tetragonal silicon(IV) sulfide, +1.5% equibiaxial strain in (001) by PBEsol => lowest optical phonon at the zone centre (negative if imaginary) 112.9 cm⁻¹
orthorhombic HfGe2SiO8 in No. 35 by PBEsol => lowest optical phonon at the zone centre (negative if imaginary) 75.98 cm⁻¹
tetragonal BiOCl in P4/nmm by PBE+D3(BJ) => lowest optical phonon at the zone centre (negative if imaginary) 69.65 cm⁻¹, mean electronic relative permittivity 6.154, long-wavelength refractive index (mean over directions) 2.481, birefringence (extraordinary less ordinary index) -0.276; vs measured: refractive index = 2.15 (tetragonal, E0_1 type, at 589 nm), size of the birefringence = 0.03 (bismoclite, at 589 nm)
orthorhombic Ga6PNAs4 in No. 25 by PET-OMat-S (machine-learned potential) => lowest optical phonon at the zone centre (negative if imaginary) 56.36 cm⁻¹
tetragonal ordered CdTe0.5S0.5 in No. 115 by Stillinger-Weber (force field) => lowest optical phonon at the zone centre (negative if imaginary) 101.2 cm⁻¹
cubic Cu2AuAl in No. 225, under 5 GPa by PBEsol => lowest optical phonon at the zone centre (negative if imaginary) 168.1 cm⁻¹
orthorhombic silver(I) nitrite in No. 44 by r²SCAN => lowest optical phonon at the zone centre (negative if imaginary) 37.23 cm⁻¹
tetragonal ordered AlSb0.25As0.5P0.25 in No. 111 by PBE => lowest optical phonon at the zone centre (negative if imaginary) 85.04 cm⁻¹
PbFe2SnO6 in R3 by PET-OMat-S (machine-learned potential) => lowest optical phonon at the zone centre (negative if imaginary) 84.32 cm⁻¹
CdI2-type hafnium(IV) selenide, +1.5% equibiaxial strain in (0001) by PBE+D3(BJ) => lowest optical phonon at the zone centre (negative if imaginary) 96.93 cm⁻¹
rutile hafnium dioxide, [100] axis strained by -3%, remaining dimensions unchanged by PBEsol => lowest optical phonon at the zone centre (negative if imaginary) 91.11 cm⁻¹, mean electronic relative permittivity 4.742, long-wavelength refractive index (mean over directions) 2.178; vs measured: unstrained HfO2 (phase not stated): electronic permittivity = 4 (from refractive index squared), refractive index = 1.95 (infrared)
orthorhombic ordered AlP0.75As0.25 in No. 38 by PBE => lowest optical phonon at the zone centre (negative if imaginary) 86.60 cm⁻¹, mean electronic relative permittivity 8.432, long-wavelength refractive index (mean over directions) 2.904
rhombohedral BiNbC2 in No. 160 by PBE+D3(BJ) => lowest optical phonon at the zone centre (negative if imaginary) 65.66 cm⁻¹
CdCl2-type manganese dichloride in No. 166, at the lattice parameters of CdCl2 by vdW-DF-C09 => lowest optical phonon at the zone centre (negative if imaginary) 141.9 cm⁻¹
gallium monosulfide, 2D sheet by optB88-vdW => lowest optical phonon at the zone centre (negative if imaginary) 73.59 cm⁻¹
rhombohedral Fe4CSi3 in No. 146 by MACE-MPA-0 (machine-learned potential) => lowest optical phonon at the zone centre (negative if imaginary) 156.8 cm⁻¹